First-principles data

At the G0W0+BSE level, h-BN [P63/mmc] shows a binding energy of the lowest direct exciton of 0.844 eV, an energy of the lowest bright exciton of 6.135 eV and a refractive index at 589 nm with excitons of 2.058. When it is measured, the exciton binding energy is 130 meV, or 0.13 eV (hexagonal) and the refractive index is 1.8 (hexagonal).